DFT results

Formula, Symmetry, Method, Result, lab value
orthorhombic CdGaAsS, "Pmn21, No. 31", r²SCAN+rVV10, density 5.08 g/cm³; energy above competing phases 11 meV/atom; cohesive energy 3.23 eV/atom, -
Co3Mn7O11, P21, r²SCAN+U, density 4.83 g/cm³; energy above competing phases 102 meV/atom, -
monoclinic Sr3PbHf4Ge4O20, "C2, No. 5", r²SCAN, density 6.63 g/cm³; energy above competing phases 2 meV/atom; cohesive energy 6.19 eV/atom, -
GeSiAs2, R3m, r²SCAN+rVV10, density 4.44 g/cm³; cohesive energy 3.80 eV/atom, -
hexagonal Cs3NaZr2Te3I6, "P63/mmc, No. 194", r²SCAN+rVV10, density 4.68 g/cm³; cohesive energy 3.47 eV/atom, -
trigonal Al2Ta6O11, "P-3m1, No. 164", r²SCAN, density 9.86 g/cm³; energy above competing phases -9 meV/atom; cohesive energy 7.23 eV/atom, -
low-temperature 2H-barium manganite, -, r²SCAN+U, density 5.79 g/cm³; energy above competing phases -27 meV/atom, "BaMnO3 (β, hexagonal, P63/mmc): density = 6.11 g/cm³ (X-ray density)"
orthorhombic lithium orthovanadate, "Pmn21, No. 31", r²SCAN+rVV10, density 2.73 g/cm³; energy above competing phases -147 meV/atom; cohesive energy 5.22 eV/atom, -
GaSiSe, R-3m, r²SCAN+rVV10, density 4.22 g/cm³; energy above competing phases 4 meV/atom; cohesive energy 3.96 eV/atom, -
trigonal RbLiNb2Se4, "P-3m1, No. 164", r²SCAN+rVV10, density 5.94 g/cm³; energy above competing phases 37 meV/atom; cohesive energy 4.55 eV/atom, -
tetragonal ThCu2Sn2, "P4/nmm, No. 129", r²SCAN+rVV10, density 9.66 g/cm³; energy above competing phases 6 meV/atom; cohesive energy 4.70 eV/atom; states at Fermi level 0.21 per eV per atom, -
Li2Ni9Ga6Ge2, R-3m, r²SCAN, density 7.34 g/cm³; energy above competing phases 33 meV/atom; cohesive energy 4.01 eV/atom; states at Fermi level 0.42 per eV per atom, -